{"compound": "bare TiN(100)", "system": "reaction Mo(PhEt)2 → Mo(PhEt)* + PhEt* (Mo(PhEt)2 = bis(ethylbenzene)molybdenum) at a full inhibitor layer of trimethoxy(propyl)silane (bound by Si(nPr)(OMe)3 → SiC5H13O2* + CH3O*; 1.7 per nm²), less one molecule per cell,, 1.78 nm² cell", "method": "r2SCAN+rVV10", "remark": "a spectator ligand has slipped on or left its metal; an unconfirmed saddle; its electronic state is in doubt", "q_Bader of the reacting Ti atom at the transition state [e]": 1.81, "q_Bader of the reacting N atom at the transition state [e]": -1.80, "q_Bader of the reacting Mo atom at the transition state [e]": 1.13}
{"compound": "OH-terminated amorphous TiO₂ (4.1 OH nm⁻²)", "system": "reaction Hf(OtBu)4 → Hf(OtBu)3* + OtBu* (Hf(OtBu)4 = tetrakis(tert-butoxo)hafnium), 1.46 nm² of surface per supercell", "method": "r2SCAN+rVV10", "remark": "crowded by its periodic images; one patch of a glass that a learned potential made", "q_Bader of the reacting Ti atom at the transition state [e]": 2.38, "q_Bader of the reacting Hf atom at the transition state [e]": 2.64}